Relaxed structures from a DFT study of the etch step (*O)3Si(NH2) + HF(g) + H2O(g) → (*O)3SiF + H2O(g) + NH3(g) (HF replacing NH2, with H2O as the proton's relay) on α-cristobalite SiO2(101) with 4.9 NH2 per nm²

They can include metastable forms, forms that only their symmetry keeps from distorting, and reference structures, such as a clean host or a free molecule. Many lattices were held, and may come from another functional. Learned potentials proposed many of the starting structures, and made any amorphous part.

A slab (1 F, 27 H, 8 N, 57 O and 32 Si atoms), relaxed in r2SCAN+rVV10 with the first 40 atoms held:
125
Lattice="12.8567 0 0 -2.0524 12.6918 0 0 0 25" pbc="T T F"
H 7.08 2.814 6
H 3.353 5.987 6
H -0.375 9.16 6
H 8.755 12.333 6
H 1.73 0.184 6.474
H 10.859 3.357 6.474
H 7.132 6.53 6.474
H 3.405 9.703 6.474
O 5.86 1.102 7.332
O 2.133 4.275 7.332
O 11.262 7.448 7.332
O 7.535 10.621 7.332
Si 6.589 2.542 7.355
Si 2.862 5.715 7.355
Si -0.866 8.888 7.355
Si 8.264 12.061 7.355
Si 2.254 0.295 7.843
O 9.267 0.518 7.774
Si 11.383 3.467 7.843
O 5.539 3.691 7.774
Si 7.656 6.64 7.843
O 1.812 6.864 7.774
Si 3.929 9.813 7.843
O 10.941 10.037 7.774
O 0 2.816 7.898
O 9.129 5.989 7.898
O 5.402 9.162 7.898
O 1.675 12.335 7.898
Si 5.232 0.017 8.345
O 2.383 1.84 8.29
Si 1.505 3.19 8.345
O 11.512 5.013 8.29
Si 10.634 6.363 8.345
O 7.785 8.186 8.29
Si 6.907 9.536 8.345
O 4.058 11.358 8.29
O 7.806 2.577 8.414
O 4.078 5.75 8.414
O 0.351 8.923 8.414
O 9.481 12.096 8.414
Si 5.374 4.89 8.845
Si 10.78 11.241 8.846
Si 9.103 1.72 8.85
O 10.408 2.674 8.867
O 6.681 5.843 8.867
Si 1.652 8.065 8.855
O 2.956 9.021 8.867
O -0.772 12.193 8.867
O 5.267 0.66 9.819
O 1.544 3.821 9.828
O 10.652 6.981 9.839
O 6.953 10.159 9.836
O 8.896 1.146 10.346
O 5.133 4.294 10.323
O 10.576 10.67 10.341
O 1.473 7.503 10.362
Si 4.644 0.444 11.286
O 0.128 2.197 11.327
Si 0.938 3.598 11.303
O 9.273 5.316 11.343
Si 10.058 6.729 11.314
O 5.609 8.465 11.311
Si 6.336 9.907 11.304
O 1.821 11.712 11.319
O 3.627 1.645 11.619
O -0.069 4.819 11.633
O 5.294 11.092 11.644
O 9.038 7.925 11.697
Si 5.725 4.459 11.817
Si -1.721 10.867 11.845
Si 9.461 1.296 11.854
O 7.194 3.792 11.888
Si 2.008 7.694 11.88
O 10.935 0.655 11.971
O -0.255 10.211 11.991
O 3.48 7.056 12.066
O 5.878 6.02 12.211
O 9.57 2.846 12.314
O 2.108 9.25 12.307
O -1.596 12.419 12.278
O 5.856 0.472 12.361
Si 12.447 1.095 12.384
O 2.118 3.608 12.406
Si 8.689 4.202 12.367
O 11.243 6.763 12.412
Si 5.029 7.394 12.385
O 7.513 9.954 12.424
Si 1.264 10.631 12.39
O 8.462 0.489 12.843
Si 3.433 2.742 12.813
Si -0.283 5.921 12.806
Si 8.84 9.098 12.793
O 10.114 10.098 12.838
Si 5.083 12.258 12.754
O 4.738 3.709 12.852
O 1.002 6.908 12.878
N -0.219 1.747 13.944
N 1.484 11.312 13.94
N 8.794 4.831 13.958
N 5.205 8.054 13.955
H -0.394 2.741 14.073
H 8.256 5.679 14.115
H 1.292 12.309 14.054
N 3.213 1.982 14.308
N -0.535 5.179 14.316
H 6.166 8.054 14.291
N 8.57 8.357 14.32
N 4.727 11.603 14.31
H 3.717 11.425 14.367
H 5.184 10.71 14.485
H 2.256 1.908 14.633
H 11.362 5.104 14.631
H 9.292 7.695 14.586
H 12.291 1.225 14.737
H 8.567 4.171 14.694
H 4.607 7.654 14.668
H 1.133 10.805 14.742
H 3.874 2.134 15.065
H 0.105 5.335 15.079
H 8.433 8.993 15.097
H 7.1 0.099 15.508
O 7.243 0.833 16.187
H 6.038 1.72 16.31
F 5.257 2.301 16.418
H 7.393 0.385 17.025

A slab (1 F, 22 H, 7 N, 56 O and 32 Si atoms), relaxed in r2SCAN+rVV10 with the first 40 atoms held:
118
Lattice="12.8567 0 0 -2.0524 12.6918 0 0 0 25" pbc="T T F"
H 7.08 2.814 6
H 3.353 5.987 6
H -0.375 9.16 6
H 8.755 12.333 6
H 1.73 0.184 6.474
H 10.859 3.357 6.474
H 7.132 6.53 6.474
H 3.405 9.703 6.474
O 5.86 1.102 7.332
O 2.133 4.275 7.332
O 11.262 7.448 7.332
O 7.535 10.621 7.332
Si 6.589 2.542 7.355
Si 2.862 5.715 7.355
Si -0.866 8.888 7.355
Si 8.264 12.061 7.355
Si 2.254 0.295 7.843
O 9.267 0.518 7.774
Si 11.383 3.467 7.843
O 5.539 3.691 7.774
Si 7.656 6.64 7.843
O 1.812 6.864 7.774
Si 3.929 9.813 7.843
O 10.941 10.037 7.774
O 0 2.816 7.898
O 9.129 5.989 7.898
O 5.402 9.162 7.898
O 1.675 12.335 7.898
Si 5.232 0.017 8.345
O 2.383 1.84 8.29
Si 1.505 3.19 8.345
O 11.512 5.013 8.29
Si 10.634 6.363 8.345
O 7.785 8.186 8.29
Si 6.907 9.536 8.345
O 4.058 11.358 8.29
O 7.806 2.577 8.414
O 4.078 5.75 8.414
O 0.351 8.923 8.414
O 9.481 12.096 8.414
Si 9.105 1.722 8.846
Si 5.373 4.89 8.845
Si 10.78 11.241 8.848
O 10.409 2.676 8.867
O 6.681 5.843 8.868
Si 1.651 8.065 8.852
O 2.957 9.018 8.868
O -0.773 12.194 8.866
O 5.277 0.651 9.828
O 1.546 3.824 9.825
O 10.665 6.991 9.833
O 6.929 10.155 9.842
O 8.913 1.15 10.344
O 5.138 4.286 10.323
O 1.457 7.483 10.348
O 10.568 10.673 10.342
Si 4.644 0.378 11.286
O 0.156 2.17 11.318
Si 0.951 3.579 11.299
O 9.296 5.309 11.31
Si 10.079 6.724 11.309
O 5.651 8.423 11.329
Si 6.356 9.874 11.324
O 1.825 11.649 11.253
O 3.624 1.572 11.652
O -0.066 4.781 11.653
O 9.055 7.906 11.712
O 5.302 11.039 11.716
Si 9.484 1.311 11.848
Si 5.745 4.434 11.812
Si -1.702 10.846 11.841
O 7.22 3.776 11.87
Si 2.027 7.658 11.854
O -0.235 10.197 11.942
O 10.95 0.658 11.982
O 3.495 6.998 11.988
O 5.888 5.986 12.234
O 9.6 2.858 12.315
Si 8.71 4.211 12.346
O 2.147 9.212 12.274
O -1.581 12.397 12.286
O 5.843 0.391 12.383
Si 12.472 1.076 12.384
O 2.151 3.592 12.381
O 11.268 6.747 12.402
Si 5.023 7.356 12.382
O 7.551 9.945 12.416
Si 1.284 10.581 12.364
O 8.459 0.526 12.827
Si 3.45 2.712 12.8
O 4.774 3.65 12.844
Si -0.263 5.905 12.808
Si 8.865 9.084 12.805
O 10.151 10.066 12.84
Si 5.118 12.256 12.754
O 1.033 6.875 12.868
N -0.171 1.737 13.941
N 8.811 4.875 13.922
N 5.091 8.015 13.943
N 1.419 11.187 13.941
H -0.369 2.727 14.075
H 8.306 5.748 14.054
H 1.246 12.173 14.113
F 4.926 11.681 14.217
N 3.202 2.008 14.325
N -0.51 5.176 14.329
H 6.006 8.18 14.344
N 8.579 8.36 14.334
H 2.216 10.878 14.479
H 2.237 1.895 14.616
H 11.382 5.108 14.632
H 4.444 7.688 14.643
H 12.369 1.206 14.74
H 8.578 4.248 14.682
H 9.334 7.764 14.658
H 3.816 2.219 15.095
H 0.104 5.407 15.094
H 8.347 9.002 15.083
